Calculated properties

β-Si3N4, B-on-N substitution (B_N), threefold-axis N (2c) replaced by B, charge-neutral, relaxed away from the ideal substitutional position; DFT (PBEsol); interatomic distance between B and the closest of the nitrogen atoms neighboring it or its unrelaxed position 1.73 Å; B–N bond-stretching force constant (closest N atom among the neighbours of B and of its original site) 3.0 eV/Å²; distance r(B–Si) to the 3 nearest Si atoms adjacent to B or to its site before relaxation 1.94 Å; B–Si bond-stretching force constant k (3 closest Si among the neighbours of B and of its original site) 13.0 eV/Å²